First-principles data

## [MoO2F2(OH)(H2O)]⁻ in aqueous solution, octahedral, spin multiplicity 1
B3LYP-D4/C-PCM with 12 explicit outer waters results
Mo–F bond length (avg.): 2.027 Å
mean bond length ⟨Mo–O_oxo⟩: 1.704 Å
mean Mo–O(hydroxo) distance: 1.943 Å
average Mo–O_w bond distance: 2.414 Å
number of solute–outer water hydrogen bonds with the solute as donor: 3
number of hydrogen bonds accepted from outer-sphere water molecules: 6

## aqueous [MoF2(OH)(H2O)3], octahedral, quartet
B3LYP-D4/C-PCM with 12 explicit outer waters results
Mo–F bond length (avg.): 2.040 Å
mean Mo–O(hydroxo) distance: 2.067 Å
average Mo–O_w bond distance: 2.197 Å
number of solute–outer water hydrogen bonds with the solute as donor: 7
number of hydrogen bonds accepted from outer-sphere water molecules: 5

## [MoOF5(OH)]3− in water, pentagonal bipyramidal, doublet
B3LYP-D4/C-PCM with 12 explicit outer waters results
Mo–F bond length (avg.): 2.047 Å
mean bond length ⟨Mo–O_oxo⟩: 1.802 Å
mean Mo–O(hydroxo) distance: 2.011 Å
number of solute–outer water hydrogen bonds with the solute as donor: 0.00
number of hydrogen bonds accepted from outer-sphere water molecules: 11

## [MoF4(H2O)2](aq), octahedrally coordinated, triplet spin state
B3LYP-D4/C-PCM with 12 explicit outer waters results
Mo–F bond length (avg.): 1.940 Å
average Mo–O_w bond distance: 2.107 Å
number of solute–outer water hydrogen bonds with the solute as donor: 4
number of hydrogen bonds accepted from outer-sphere water molecules: 4

## [MoF3(OH)2(H2O)]⁻ in aqueous solution, octahedrally coordinated, triplet spin state
B3LYP-D4/C-PCM with 12 explicit outer waters results
Mo–F bond length (avg.): 2.021 Å
mean Mo–O(hydroxo) distance: 1.922 Å
average Mo–O_w bond distance: 2.255 Å
number of solute–outer water hydrogen bonds with the solute as donor: 4
number of hydrogen bonds accepted from outer-sphere water molecules: 6